{"formula": "wurtzite GaN", "case": "complex of substitutional Cd on the Ga site and interstitial F, charge -1, spin 1/2, about C1 symmetry, nucleus: Cd with 4 N at 2.15 to 2.52 Å and 1 F at 2.37 Å, part of the defect, 2.52 Å from the atom with the most spin", "xc": "PBEsol on HSE06 geometries", "remark": "the isotropic part lacks core polarization", "isotropic ¹¹¹Cd hyperfine coupling a [MHz]": 137, "axial ¹¹¹Cd hyperfine coupling b (A∥ = a + 2b) [MHz]": -20.8}